Mo(NH3)(PF3)2 on Mo/N-terminated β-Mo2N(001) was studied in rev-vdW-DF2 (remark: some starts fell apart, so it may be short-lived), where its nearest-neighbour Mo_ads–N_surf distance equals 2.08 Å, its nearest-neighbor distance from adsorbate Mo to surface Mo equals 2.35 Å, its nearest-neighbour F_ads–Mo_surf distance equals 2.29 Å, its nearest-neighbour P_ads–Mo_surf distance equals 2.27 Å, its d_max(Mo-P) within the adsorbate equals 3.08 Å and its d_max(F-P) within the adsorbate equals 1.73 Å.